Calculated properties

According to v2-sregTM, a (001) thin film of MnAsSe (slab thickness of about 8 Å, surface indexed in the ordered cell) (remark: doubtful) has a density of electronic states g(E) within roughly 0.2 eV on either side of the Fermi level of 0.386 states/eV per atom, a spin polarization near the Fermi level of -23.46 % and a highest spin magnetic moment among all atomic sites of 2.797 Bohr magnetons. According to DFT (r2SCAN), Pt2PdZn4 in I4/mmm has an a-axis lattice constant of 6.162 Å and a lattice constant c of 5.692 Å. At the PET-OMAD-S (machine-learned potential) level, a neutral Li interstitial in Ca2GeP2 in Cmc21 (30-atom cell, from the pure elements) shows a defect formation energy of -0.29 eV. According to HSE12, a (10-10) slab of magnesium ruthenium arsenide (MgRuAs) in P-62m (17.3 Å thick) has a calculated energy band gap of 0.00 eV.